| Compound | Space group | Functional | Result |
|---|---|---|---|
| NbRuB | P6̄2m, #189 | r²SCAN | imaginary part of the interband dielectric function at 3 eV 30; imaginary part of the interband dielectric function at 5 eV 14 |
| Ca₅PdAg₂ | Pbam, #55 | r²SCAN | imaginary part of the interband dielectric function at 3 eV 3.3; imaginary part of the interband dielectric function at 5 eV 2.9 |
| hexagonal LuH₃ | - | r²SCAN | imaginary part of the interband dielectric function at 0.5 eV 0.00; imaginary part of the interband dielectric function at 0.75 eV 0.00; imaginary part of the interband dielectric function at 1 eV 0.00; imaginary part of the interband dielectric function at 1.25 eV 0.01; imaginary part of the interband dielectric function at 1.5 eV 0.01; imaginary part of the interband dielectric function at 2 eV 1.3 |
| MgCu₃ | P6₃/mmc, #194 | r²SCAN | imaginary part of the interband dielectric function at 3 eV 6.1; imaginary part of the interband dielectric function at 5 eV 4.9 |
| Hf₂AlGe₃ | Amm2, #38 | r²SCAN | imaginary part of the interband dielectric function at 3 eV 22; imaginary part of the interband dielectric function at 5 eV 14 |
| VFe₃Ni₄ | I4/mmm, #139 | r²SCAN | imaginary part of the interband dielectric function at 3 eV 21; imaginary part of the interband dielectric function at 5 eV 5.8 |
| Mg₃Zn₄Ga₂ | C2/m, #12 | r²SCAN | imaginary part of the interband dielectric function at 0.5 eV 73; imaginary part of the interband dielectric function at 0.75 eV 71; imaginary part of the interband dielectric function at 1 eV 47; imaginary part of the interband dielectric function at 1.25 eV 27; imaginary part of the interband dielectric function at 1.5 eV 20; imaginary part of the interband dielectric function at 2 eV 46 |
| Au₃Sb₂ | P3̄m1, #164 | r²SCAN | imaginary part of the interband dielectric function at 0.5 eV 73; imaginary part of the interband dielectric function at 0.75 eV 66; imaginary part of the interband dielectric function at 1 eV 55; imaginary part of the interband dielectric function at 1.25 eV 32; imaginary part of the interband dielectric function at 1.5 eV 36; imaginary part of the interband dielectric function at 2 eV 30 |
| Au₃InGa₂ | P2₁/m, #11 | r²SCAN | imaginary part of the interband dielectric function at 3 eV 9.0; imaginary part of the interband dielectric function at 5 eV 4.0 |
| Ta₅Ga₃ | I4/mcm, #140 | r²SCAN | imaginary part of the interband dielectric function at 0.5 eV 56; imaginary part of the interband dielectric function at 0.75 eV 29; imaginary part of the interband dielectric function at 1 eV 23; imaginary part of the interband dielectric function at 1.25 eV 24; imaginary part of the interband dielectric function at 1.5 eV 26; imaginary part of the interband dielectric function at 2 eV 18 |
| Ni₅Si₂P₃ | Pbca, #61 | r²SCAN | imaginary part of the interband dielectric function at 3 eV 14; imaginary part of the interband dielectric function at 5 eV 12 |
| Li₂BaSi | Pmmn, #59 | r²SCAN | imaginary part of the interband dielectric function at 3 eV 12; imaginary part of the interband dielectric function at 5 eV 4.2 |
| Na₂ZnSn₃ | Cm, #8 | r²SCAN | imaginary part of the interband dielectric function at 3 eV 17; imaginary part of the interband dielectric function at 5 eV 4.4 |
| Ti₆PtGa | Pm3̄, #200 | r²SCAN | imaginary part of the interband dielectric function at 0.5 eV 75; imaginary part of the interband dielectric function at 0.75 eV 59; imaginary part of the interband dielectric function at 1 eV 51; imaginary part of the interband dielectric function at 1.25 eV 44; imaginary part of the interband dielectric function at 1.5 eV 45; imaginary part of the interband dielectric function at 2 eV 18 |
| Nb6Zn7 | R-3m | r²SCAN | imaginary part of the interband dielectric function at 3 eV 16; imaginary part of the interband dielectric function at 5 eV 8.7 |
| Sc₃Au₂Ga₃ | Cmcm, #63 | r²SCAN | imaginary part of the interband dielectric function at 3 eV 12; imaginary part of the interband dielectric function at 5 eV 11 |
| HfNiCuSi₂ | I4̄m2, #119 | r²SCAN | imaginary part of the interband dielectric function at 0.5 eV 88; imaginary part of the interband dielectric function at 0.75 eV 31; imaginary part of the interband dielectric function at 1 eV 17; imaginary part of the interband dielectric function at 1.25 eV 15; imaginary part of the interband dielectric function at 1.5 eV 17; imaginary part of the interband dielectric function at 2 eV 21 |
| Ni₈AlGe₂ | Immm, #71 | r²SCAN | imaginary part of the interband dielectric function at 0.5 eV 66; imaginary part of the interband dielectric function at 0.75 eV 61; imaginary part of the interband dielectric function at 1 eV 54; imaginary part of the interband dielectric function at 1.25 eV 40; imaginary part of the interband dielectric function at 1.5 eV 31; imaginary part of the interband dielectric function at 2 eV 16 |
| Y₃Mg₃Ag₂Zn | P6̄2m, #189 | r²SCAN | imaginary part of the interband dielectric function at 3 eV 6.9; imaginary part of the interband dielectric function at 5 eV 5.5 |
| AcThTe6 | Amm2 | r²SCAN+rVV10 | imaginary part of the interband dielectric function at 3 eV 6.2; imaginary part of the interband dielectric function at 5 eV 11 |
| CaCu₄Si₂ | I4/mcm, #140 | r²SCAN | imaginary part of the interband dielectric function at 0.5 eV 35; imaginary part of the interband dielectric function at 0.75 eV 23; imaginary part of the interband dielectric function at 1 eV 17; imaginary part of the interband dielectric function at 1.25 eV 11; imaginary part of the interband dielectric function at 1.5 eV 11; imaginary part of the interband dielectric function at 2 eV 11 |
| Sc₂RhGa₃ | P6₃/mmc, #194 | r²SCAN | imaginary part of the interband dielectric function at 3 eV 13; imaginary part of the interband dielectric function at 5 eV 10 |
| CaLa₂Sc | P4/mmm, #123 | r²SCAN | imaginary part of the interband dielectric function at 0.5 eV 67; imaginary part of the interband dielectric function at 0.75 eV 35; imaginary part of the interband dielectric function at 1 eV 32; imaginary part of the interband dielectric function at 1.25 eV 27; imaginary part of the interband dielectric function at 1.5 eV 25; imaginary part of the interband dielectric function at 2 eV 18 |
| Mg₅Rh₂Pt | Pbam, #55 | r²SCAN | imaginary part of the interband dielectric function at 0.5 eV 75; imaginary part of the interband dielectric function at 0.75 eV 48; imaginary part of the interband dielectric function at 1 eV 36; imaginary part of the interband dielectric function at 1.25 eV 27; imaginary part of the interband dielectric function at 1.5 eV 20; imaginary part of the interband dielectric function at 2 eV 17 |
| CaZrSb | I4/mmm, #139 | r²SCAN+rVV10 | imaginary part of the interband dielectric function at 3 eV 10; imaginary part of the interband dielectric function at 5 eV 11 |
| La₅Mg₄Ag₄ | I4/m, #87 | r²SCAN | imaginary part of the interband dielectric function at 0.5 eV 85; imaginary part of the interband dielectric function at 0.75 eV 62; imaginary part of the interband dielectric function at 1 eV 40; imaginary part of the interband dielectric function at 1.25 eV 30; imaginary part of the interband dielectric function at 1.5 eV 24; imaginary part of the interband dielectric function at 2 eV 16 |
| LaNiPd₂Ga₄ | R3̄m, #166 | r²SCAN | imaginary part of the interband dielectric function at 3 eV 11; imaginary part of the interband dielectric function at 5 eV 6.8 |
| PtCu₄Si | C2/m, #12 | r²SCAN | imaginary part of the interband dielectric function at 0.5 eV 74; imaginary part of the interband dielectric function at 0.75 eV 48; imaginary part of the interband dielectric function at 1 eV 37; imaginary part of the interband dielectric function at 1.25 eV 26; imaginary part of the interband dielectric function at 1.5 eV 17; imaginary part of the interband dielectric function at 2 eV 12 |
| MgAgIn₂ | R3̄m, #166 | r²SCAN | imaginary part of the interband dielectric function at 0.5 eV 136; imaginary part of the interband dielectric function at 0.75 eV 81; imaginary part of the interband dielectric function at 1 eV 61; imaginary part of the interband dielectric function at 1.25 eV 32; imaginary part of the interband dielectric function at 1.5 eV 31; imaginary part of the interband dielectric function at 2 eV 19 |
| HfCuGa | P6̄m2, #187 | r²SCAN | imaginary part of the interband dielectric function at 3 eV 11; imaginary part of the interband dielectric function at 5 eV 13 |
| Ca₂Au₇Sn₂ | C2/m, #12 | r²SCAN | imaginary part of the interband dielectric function at 3 eV 8.7; imaginary part of the interband dielectric function at 5 eV 5.1 |
| MnB | I41/amd | r²SCAN | imaginary part of the interband dielectric function at 0.5 eV 49; imaginary part of the interband dielectric function at 0.75 eV 38; imaginary part of the interband dielectric function at 1 eV 34; imaginary part of the interband dielectric function at 1.25 eV 33; imaginary part of the interband dielectric function at 1.5 eV 28; imaginary part of the interband dielectric function at 2 eV 24 |